Simulation summary

tetragonal NiMo4Ti5 (space group No. 123) by EAM (force field) -> shear modulus (Hill average) 75.09 GPa, Young's modulus (Hill average) 195.0 GPa, elastic constant C11 242.1 GPa, elastic constant C12 126.0 GPa, elastic constant C13 125.6 GPa, elastic constant C33 214.0 GPa
Sc2TiIn (space group P4/mmm) by PET-OMat-S (machine-learned potential) -> shear modulus (Hill average) 38.56 GPa, Young's modulus (Hill average) 97.73 GPa, elastic constant C11 111.0 GPa, elastic constant C12 31.74 GPa, elastic constant C13 63.07 GPa, elastic constant C33 94.98 GPa
cubic ordered Ta0.25Nb0.75Co2Al (space group No. 221) by MACE-MPA-0 (machine-learned potential) -> shear modulus (Hill average) 66.23 GPa, Young's modulus (Hill average) 180.3 GPa, elastic constant C11 254.5 GPa, elastic constant C12 198.0 GPa, elastic constant C44 115.8 GPa, Poisson's ratio (Hill average) 0.361
Co2AgCu (space group I-4m2) by EAM (force field) -> shear modulus (Hill average) 38.51 GPa, Young's modulus (Hill average) 105.6 GPa, highest zone-centre vibration of the computed cell 279.3 cm⁻¹, energy relative to the P4mm order 8.019 meV/atom, Poisson's ratio (Hill average) 0.371, longitudinal speed of sound in a polycrystal 4.532 km/s
trigonal Cu2ScLaO4 (space group No. 164) by GGA-PBEsol -> shear modulus (Hill average) 26.06 GPa, Young's modulus (Hill average) 72.89 GPa, elastic constant C11 152.4 GPa, elastic constant C12 78.82 GPa, elastic constant C13 98.36 GPa
Hg2Zn3STe4 (space group R3m) by Stillinger-Weber (force field) -> shear modulus (Hill average) 17.35 GPa, Young's modulus (Hill average) 46.85 GPa, elastic constant C11 71.14 GPa, elastic constant C12 39.74 GPa, elastic constant C13 40.16 GPa, elastic constant C33 89.41 GPa
tetragonal strontium fluoride (SrF2) (space group No. 129) by GGA-PBEsol -> shear modulus (Hill average) 24.37 GPa, Young's modulus (Hill average) 65.10 GPa, elastic constant C11 109.4 GPa, elastic constant C12 19.09 GPa, elastic constant C13 53.35 GPa [lab value: SrF2 (Fm-3m): shear modulus 34.5 GPa, Young's modulus 89 GPa]
triclinic AlGaCdSe2TeS (space group No. 1) by PET-OMAD-S+D3(BJ) (machine-learned potential) -> shear modulus (Hill average) 20.63 GPa, Young's modulus (Hill average) 52.86 GPa, Poisson's ratio (Hill average) 0.281, longitudinal speed of sound in a polycrystal 3.671 km/s, transverse speed of sound in a polycrystal 2.024 km/s, elastic Debye temperature 230.2 K
AgZn2GaO4 (space group Ama2) by SevenNet-0 (machine-learned potential) -> shear modulus (Hill average) 28.10 GPa, Young's modulus (Hill average) 77.92 GPa, highest zone-centre vibration of the computed cell 570.7 cm⁻¹, energy relative to the I-42m order 40.34 meV/atom, Poisson's ratio (Hill average) 0.386, longitudinal speed of sound in a polycrystal 5.107 km/s
orthorhombic Co6TaTi5 (space group No. 65) by EAM (force field) -> shear modulus (Hill average) 27.93 GPa, Young's modulus (Hill average) 78.41 GPa, Poisson's ratio (Hill average) 0.404, longitudinal speed of sound in a polycrystal 4.782 km/s, transverse speed of sound in a polycrystal 1.921 km/s, elastic Debye temperature 267.8 K
TiCrFe2Ir2Al2 (space group P-4m2) by SevenNet-l3i5 (machine-learned potential) (remark: not the ground state) -> shear modulus (Hill average) 69.78 GPa, Young's modulus (Hill average) 189.2 GPa, elastic constant C11 327.9 GPa, elastic constant C12 158.5 GPa, elastic constant C13 192.8 GPa, elastic constant C33 237.9 GPa
tetragonal Ni2La3N3P2 (space group No. 139) by MACE-MPA-0 (machine-learned potential) -> shear modulus (Hill average) 68.55 GPa, Young's modulus (Hill average) 172.1 GPa, elastic constant C11 196.9 GPa, elastic constant C12 59.13 GPa, elastic constant C13 77.59 GPa, elastic constant C33 240.4 GPa
hexagonal ordered Cd2PdGa0.5Al0.5 (space group No. 187) by PET-OMat-S (machine-learned potential) -> shear modulus (Hill average) 38.38 GPa, Young's modulus (Hill average) 100.1 GPa, elastic constant C11 146.0 GPa, elastic constant C12 72.06 GPa, elastic constant C13 51.66 GPa, elastic constant C33 128.7 GPa
Mg3Y3RhAgAu (space group P-6) by PET-MAD-S 1.6 (machine-learned potential) -> shear modulus (Hill average) 22.09 GPa, Young's modulus (Hill average) 59.54 GPa, elastic constant C11 87.17 GPa, elastic constant C12 43.57 GPa, elastic constant C13 61.66 GPa, elastic constant C33 81.72 GPa
trigonal Al3Cu2Pt (space group No. 164) by PET-OMat-S (machine-learned potential) -> shear modulus (Hill average) 29.05 GPa, Young's modulus (Hill average) 81.38 GPa, elastic constant C11 207.2 GPa, elastic constant C12 113.9 GPa, elastic constant C13 87.13 GPa, elastic constant C33 239.7 GPa
cubic ZnLi3 (space group No. 225) by PET-OMat-S (machine-learned potential) -> shear modulus (Hill average) 7.75 GPa, Young's modulus (Hill average) 20.84 GPa, elastic constant C11 25.13 GPa, elastic constant C12 21.02 GPa, elastic constant C44 17.20 GPa, Poisson's ratio (Hill average) 0.345
MgSnCSe (space group Aem2) by MACE-MPA-0 (machine-learned potential) -> shear modulus (Hill average) 28.46 GPa, Young's modulus (Hill average) 75.07 GPa, highest zone-centre vibration of the computed cell 617.6 cm⁻¹, energy relative to the I212121 order 42.71 meV/atom, Poisson's ratio (Hill average) 0.319, longitudinal speed of sound in a polycrystal 4.778 km/s
orthorhombic Zn5NiPdSr (space group No. 44) by PET-OMat-S (machine-learned potential) -> shear modulus (Hill average) 22.01 GPa, Young's modulus (Hill average) 57.86 GPa, Poisson's ratio (Hill average) 0.315, longitudinal speed of sound in a polycrystal 3.529 km/s, transverse speed of sound in a polycrystal 1.835 km/s, elastic Debye temperature 231.5 K
Sc3C2 (space group R-3m) by MACE-MPA-0 (machine-learned potential) -> shear modulus (Hill average) 19.11 GPa, Young's modulus (Hill average) 52.28 GPa, elastic constant C11 176.7 GPa, elastic constant C12 51.90 GPa, elastic constant C13 31.14 GPa, elastic constant C33 73.94 GPa
tetragonal Ir2MoTiY (space group No. 119) by PET-OMAD-S (machine-learned potential) -> shear modulus (Hill average) 50.50 GPa, Young's modulus (Hill average) 138.1 GPa, elastic constant C11 250.3 GPa, elastic constant C12 126.8 GPa, elastic constant C13 142.8 GPa, elastic constant C33 233.3 GPa
tetragonal VK2FCl4 (space group No. 123) by SevenNet-0 (machine-learned potential) -> shear modulus (Hill average) 8.12 GPa, Young's modulus (Hill average) 21.00 GPa, elastic constant C11 29.96 GPa, elastic constant C12 5.43 GPa, elastic constant C13 10.29 GPa, elastic constant C33 45.36 GPa
tetragonal WCo2Si3 (space group No. 115) by GGA-PBEsol -> shear modulus (Hill average) 108.0 GPa, Young's modulus (Hill average) 277.7 GPa, elastic constant C11 388.2 GPa, elastic constant C12 109.1 GPa, elastic constant C13 145.8 GPa, elastic constant C33 367.4 GPa
tetragonal ordered NaTa0.25Nb0.75N2 (space group No. 81) by SevenNet-l3i5 (machine-learned potential) -> shear modulus (Hill average) 30.63 GPa, Young's modulus (Hill average) 80.00 GPa, elastic constant C11 107.3 GPa, elastic constant C12 44.46 GPa, elastic constant C13 55.81 GPa, elastic constant C33 91.72 GPa
orthorhombic Pt5Ge (space group No. 65) by PET-OMat-S (machine-learned potential) -> shear modulus (Hill average) 29.07 GPa, Young's modulus (Hill average) 83.36 GPa, Poisson's ratio (Hill average) 0.434, longitudinal speed of sound in a polycrystal 3.657 km/s, transverse speed of sound in a polycrystal 1.251 km/s, elastic Debye temperature 169.4 K
Sr2CdAsSb (space group Cmc21) by PET-OMat-S (machine-learned potential) -> shear modulus (Hill average) 21.47 GPa, Young's modulus (Hill average) 53.58 GPa, Poisson's ratio (Hill average) 0.248, longitudinal speed of sound in a polycrystal 3.575 km/s, transverse speed of sound in a polycrystal 2.070 km/s, elastic Debye temperature 215.2 K
tetragonal Cs2GeBr4 (space group No. 139) by WC -> shear modulus (Hill average) 7.22 GPa, Young's modulus (Hill average) 19.25 GPa, elastic constant C11 46.29 GPa, elastic constant C12 5.96 GPa, elastic constant C13 8.57 GPa
Ba3GeO (space group Pm-3m) by r2SCAN meta-GGA -> shear modulus (Hill average) 27.21 GPa, Young's modulus (Hill average) 67.25 GPa, elastic constant C11 83.28 GPa, elastic constant C12 22.02 GPa, elastic constant C44 25.14 GPa, Poisson's ratio (Hill average) 0.236
rhombohedral SnB2ZrO6 (space group No. 148) by MACE-MPA-0 (machine-learned potential) -> shear modulus (Hill average) 36.78 GPa, Young's modulus (Hill average) 98.60 GPa, elastic constant C11 210.4 GPa, elastic constant C12 91.09 GPa, elastic constant C13 75.69 GPa, elastic constant C33 100.6 GPa
Hf3Co2Pt2Si5 (space group Pmm2) by MACE-MPA-0 (machine-learned potential) -> shear modulus (Hill average) 60.95 GPa, Young's modulus (Hill average) 164.0 GPa, Poisson's ratio (Hill average) 0.346, longitudinal speed of sound in a polycrystal 5.135 km/s, transverse speed of sound in a polycrystal 2.494 km/s, elastic Debye temperature 326.3 K
trigonal zirconium molybdate (ZrMo2O8) (space group No. 164) by rev-vdW-DF2 (remark: doubtful: the cell is unstable against strain in DFT) -> shear modulus (Hill average) 8.32 GPa, Young's modulus (Hill average) 22.90 GPa, elastic constant C11 102.2 GPa, elastic constant C12 68.73 GPa, elastic constant C13 21.23 GPa, elastic constant C33 13.87 GPa
BeHg2ZnTe4 (space group P-4m2) by PET-MAD-S 1.6+D3(BJ) (machine-learned potential) -> shear modulus (Hill average) 19.61 GPa, Young's modulus (Hill average) 51.74 GPa, elastic constant C11 76.90 GPa, elastic constant C12 23.96 GPa, elastic constant C13 40.27 GPa, elastic constant C33 67.73 GPa
rhombohedral PbAl2MnO6 (space group No. 146) by GGA-PBEsol (remark: not the ground state) -> shear modulus (Hill average) 83.30 GPa, Young's modulus (Hill average) 216.0 GPa, elastic constant C11 333.7 GPa, elastic constant C12 131.7 GPa, elastic constant C13 96.97 GPa, elastic constant C33 282.9 GPa